crystal, space group, case, measured, theory, calculated energy band gap [eV]
TiSn3S8, R-3m, -, -, HSE06, 1.3
YTaO4 (yttrium orthotantalate), Cmmm, -, "YTaO4 (phase not stated): optical gap 5.1 eV (undoped, absorption and luminescence spectra)", GW (G0W0@PBE), 4.3
TaW3, Ama2, -, -, r2SCAN+rVV10, 0.0
In3Al4P3As4, R3m, at 1.5 GPa, -, PBE+D3(BJ), 1.0
Sb3As, R-3m, "+3% biaxial strain in the (0001) plane, other dimensions held", -, HSE06, 0.0
In4Ga3AlN8, P-4, "+3% biaxial strain in the (001) plane, other dimensions held", -, PBEsol, 0.4
K3LiO2, Pn-3m, -, -, LDA, 1.6
TiAsCl, P3m1, -1% biaxial strain in the (0001) plane, -, GW (G0W0@PBEsol), 0.6